Ba<sub>2</sub>AgGa<sub>3</sub>Al<sub>4</sub> [#115] by DFT (r2SCAN) → average Bader charge of Ba 1.17 e, average Bader charge of Ag -1.15 e, average Bader charge of Ga -1.34 e, average Bader charge of Al 0.71 e
Fr<sub>2</sub>Ag<sub>2</sub>TiSe<sub>4</sub> [#21] by r2SCAN+rVV10 → average Bader volume of Fr 40.7 Å^3, average Bader volume of Ag 23.1 Å^3, average Bader volume of Ti 10.7 Å^3, average Bader volume of Se 35.0 Å^3